Formula; Space group; Functional; Result
LaAgSbO; P4/nmm; r²SCAN; "reflectance trough wavelength 620 nm; R_min at the reflectivity dip 9 %"
GaS2BrO8; C2/m; r2SCAN shifted to the HSE06 gap; "refractive index for 589 nm light polarised parallel to the b-axis 1.58; n at 589 nm along the indicatrix axis 23° from the crystallographic c axis 1.59; refractive index at 589 nm in a direction 37° from the a axis 1.87"
monoclinic Ge2 Ir1 Mg2; C2/m; r²SCAN; "single-crystal elastic constant C44 23.1 GPa; single-crystal elastic constant C55 54.0 GPa; single-crystal elastic constant C66 32.8 GPa; single-crystal elastic constant C15 5.2 GPa; single-crystal elastic constant C25 12.1 GPa; single-crystal elastic constant C35 5.1 GPa"
C15H11Cl2NO2; P-1; r2SCAN+rVV10; "average QTAIM atomic volume of C 9.9 Å³; average QTAIM atomic volume of H 5.9 Å³; average QTAIM atomic volume of O 17.7 Å³; average QTAIM atomic volume of N 13.6 Å³; average QTAIM atomic volume of Cl 28.8 Å³"